Formula  System  Functional  Remark  Result
chlorine substituted for aluminum at the coincidence interface of RhAl(110) and oxygen-terminated alpha-quartz SiO$_{2}$(0001)  solute on an Al site 0.8 Å from the interface, one per 1.25 nm², 10:6 cell match, 0° rotation, SiO$_{2}$ strain 0.9% and -1.1%  r2SCAN meta-GGA  not checked against measurements; an idealized interface, with no sites tried inside the SiO2; the partner has distorted; a lower structure may exist; a lower, rearranged form isn't counted  segregation energy from substitutional solution in the RhAl bulk (negative when the solute is bound) -1.84 eV
PH on Si-terminated tetragonal MoSi$_{2}$(112)  -  RPBE//rev-vdW-DF2  the same calculation in rev-vdW-DF2 missed its lab check  E$_{form}$ using PH$_{3}$ gas and H$_{2}$ gas as references -0.44 eV